Calculated properties

crystal; symmetry; system; method; result
Sr5Bi3; P63/mcm; Bi 4f core level, reference: bismuth, in space group 166; DFT (r2SCAN); "binding energy from the Fermi level 156.63 eV; binding energy shift -0.37 eV; initial state part of the shift -0.57 eV; screening part of the shift 0.20 eV"
NbN; Fm-3m; N 1s core level, reference: TiN, in space group 225; DFT (r2SCAN); "binding energy from the Fermi level 397.72 eV; binding energy shift 0.55 eV; initial state part of the shift 0.78 eV; screening part of the shift -0.23 eV"
Ag6Au12Sb; R-3; Au 4f core level, reference: gold, in space group 225; DFT (r2SCAN); "binding energy from the Fermi level 83.78 eV; binding energy shift -0.22 eV; initial state part of the shift -0.36 eV; screening part of the shift 0.14 eV"
L12 LaPd3; Pm-3m; Pd 3d core level, reference: palladium, in space group 225; DFT (r2SCAN); "binding energy from the Fermi level 335.91 eV; binding energy shift 0.83 eV; initial state part of the shift 0.06 eV; screening part of the shift 0.76 eV"
Nb3Se4; P63/m; Nb 3d core level, reference: niobium, in space group 229; DFT (r2SCAN); "binding energy from the Fermi level 203.30 eV; binding energy shift 1.00 eV; initial state part of the shift 1.08 eV; screening part of the shift -0.08 eV"
α2-Ti3Ga; -; Ga 2p core level, reference: gallium, in space group 64; DFT (r2SCAN); "binding energy from the Fermi level 1115.52 eV; binding energy shift -0.88 eV; initial state part of the shift -0.85 eV; screening part of the shift -0.03 eV"
Mn5SiB2; I4/mcm; Mn 2p core level, reference: ferromagnetic MnP, in space group 62; DFT (r2SCAN); "binding energy from the Fermi level 638.41 eV; binding energy shift -0.29 eV; initial state part of the shift -0.36 eV; screening part of the shift 0.07 eV"
HfTi3N4; Pm-3m; Hf 4f core level, reference: hafnium, in space group 194; DFT (r2SCAN); "binding energy from the Fermi level 14.61 eV; binding energy shift 0.41 eV; initial state part of the shift -0.07 eV; screening part of the shift 0.48 eV"
Li2Hg8In3; Cmmm; Li 1s core level, reference: lithium, in space group 229; DFT (r2SCAN); "binding energy from the Fermi level 55.15 eV; binding energy shift 0.45 eV; initial state part of the shift 0.05 eV; screening part of the shift 0.40 eV"
C16 Zr2Fe; -; Fe 2p core level, reference: LaFePO, in space group 129; DFT (r2SCAN); "binding energy from the Fermi level 706.95 eV; binding energy shift 0.15 eV; initial state part of the shift 0.24 eV; screening part of the shift -0.09 eV"
τ4-FeAl3Si2; Pbcn; Al 2p core level, reference: aluminium, in space group 225; DFT (r2SCAN); "binding energy from the Fermi level 72.41 eV; binding energy shift -0.29 eV; initial state part of the shift -0.50 eV; screening part of the shift 0.21 eV"
α-WB; -; W 4f7/2 core level; hybrid DFT (HSE06); binding energy from the Fermi level 31.81 eV
TaSn2; Fddd; Ta 4f core level, reference: tantalum, in space group 229; DFT (r2SCAN); "binding energy from the Fermi level 22.52 eV; binding energy shift 0.92 eV; initial state part of the shift 0.97 eV; screening part of the shift -0.05 eV"
Sb8Te9; R-3m; Te 3d core level, reference: NiTe2, in space group 164; DFT (r2SCAN); "binding energy from the Fermi level 572.88 eV; binding energy shift 0.26 eV; initial state part of the shift -0.05 eV; screening part of the shift 0.31 eV"
PdAl2; Fm-3m; Al 2p3/2 core level; hybrid DFT (HSE06); binding energy from the Fermi level 72.61 eV
A15 Nb3Ir; -; Nb 3d5/2 core level; hybrid DFT (HSE06); binding energy from the Fermi level 201.92 eV